First-principles data

C diffusion along the coincidence interface of Ru(0001) with two sheets of graphene, 13:16 interface supercell, layers twisted by 13.9°, graphene lattice strained -1% and -1% by rev-vdW-DF2 (remark: the same calculation in r2SCAN missed its lab check; an idealized interface) → migration barrier of the interstitial C (along [2-1-10]) 1.12 eV, migration barrier of the interstitial C (along [01-10]) 1.12 eV